Cr2Ga [I4/mmm]
functional: r2SCAN meta-GGA
calculated density: 7.847 g/cm^3
average nearest-neighbor distance ⟨d_NN⟩: 2.447 Å
lattice constant a: 2.951 Å
c-axis length: 8.443 Å
Ga-site bond length averaged over the 14 nearest neighbours: 2.710 Å

In3AlNSb3 [Amm2], +4.5% [010]/[001] shear strain
functional: r2SCAN meta-GGA
remark: without LO-TO splitting
maximum zone-center phonon frequency (no LO-TO splitting): 448 1/cm

HfTiBS [P-3m1]
functional: DFT (PBEsol)
C33: 321.3 GPa
C44: 145.7 GPa
Hill-averaged Poisson ratio: 0.207
longitudinal sound speed in the polycrystalline material: 6.348 km s⁻¹
transverse sound velocity v_t of the polycrystalline aggregate: 3.859 km s⁻¹
elastic Debye temperature θ_D: 524.5 K

Hf2TeSeS8 [P-1]
functional: SevenNet-l3i5+D3(BJ) (machine-learned potential)
remark: doubtful: the cell and its end members may not have kept one structure
ΔH_mix relative to HfTeS4 (C2/m) and HfSeS4 (C2/m): -0.608 meV atom⁻¹

ZrTi3S8 [R-3m], under an applied pressure of 3 GPa
functional: r2SCAN meta-GGA
lattice constant a: 6.848 Å
c-axis length: 17.45 Å
calculated density: 3.454 g/cm^3
average nearest-neighbor distance ⟨d_NN⟩: 2.427 Å
minimum first-shell distance around Zr: 2.528 Å
longest center-to-vertex distance in the Zr coordination polyhedron: 2.528 Å

POFCl2 [P2_1/c], under an applied pressure of 4 GPa
functional: rVV10
mean atomic volume: 17.4 Å³/atom

Sr4GeTeI2 [P2/m], -3% uniaxial strain along [100]
functional: PBEsol+D3(BJ)
calculated E_gap: 0.00 eV

SbSAt [P21/m]
functional: r2SCAN meta-GGA
hole conductivity effective mass (directional harmonic mean): 1.292 m_e